formula & symmetry & case & functional & remark & result \\
\hline
zinc-blende indium(III) phosphide & - & native phosphorus interstitial, spin magnetic moments of 0 and 1 μB in charge states +1 and 0, respectively & DD-r²SCAN & a lower electronic state was found; one vibration describes it poorly; from an extrapolated curve; such barriers missed their lab check, and real ones can be far lower & classical electron capture barrier at charge +1 from the configuration coordinate diagram 0.18 eV; Marcus barrier for electron capture in charge state +1 0.04 eV \\
diamond (carbon) & - & hydrogen interstitial neighboring substitutional boron, spin magnetic moments of 1 and 0 μB in charge states -1 and -2, respectively & DD-r²SCAN & the pair isn't bound at some charges; such barriers missed their lab check, and real ones can be far lower & classical electron capture barrier at charge -1 from the configuration coordinate diagram 0.06 eV; Marcus barrier for electron capture in charge state -1 0.07 eV \\
cubic indium(III) oxide & - & oxygen-site bromine, spin magnetic moments of 1 and 0 μB in charge states +2 and +1, respectively & hybrid DFT (HSE06) & such barriers missed their lab check, and real ones can be far lower & classical electron capture barrier at charge +2 from the configuration coordinate diagram 0.17 eV \\
MgO & Fm-3m & N on O's site, net spin 1 μB at charge 0 and 0 μB at charge -1 & DD-r²SCAN & the carrier changes its orbital on the way; from an extrapolated curve; such barriers missed their lab check, and real ones can be far lower & classical hole capture barrier at charge -1 from the configuration coordinate diagram 1.02 eV \\